Computed values

formula, system, theory, remark, IIR per cell (E ⊥ surface) [km/mol]
"hydroxylated α-cristobalite SiO2(101) (single silanols, 4.9 OH/nm²)", "band of the O-H stretch of OH bonded to Si (one mode per cell) at the reacting site after the step O-HfBr3* + NH3 → O-HfBr2(NH2)* + HBr (earlier: HfBr4 binds at O-H and loses Br as HBr), in-plane cell area of 1.6 nm²", DFT-PBEsol, not checked against measurements; another conformer than in r2SCAN+rVV10; the product may have lower forms, 1.4